Computed values

formula; case; theory; remark; net atomic charge of Ga from Bader analysis, defect charge state +1 [e]; net atomic charge of Ga from Bader analysis, defect charge state -1 [e]
zinc-blende ZnS; Ga dopant on a Zn site; r²SCAN; this charge state isn't settled; 1.36; 0.58